DFT results

## Sc2Se3, isolated sheet, two layers, parallel, Se over Sc
N12-SX results
CBM depth below vacuum: 4.58 eV

## NbS2H, isolated sheet, two layers, turned 180°, S over Nb
r2SCAN+D3(BJ) results
CBM depth below vacuum: 4.40 eV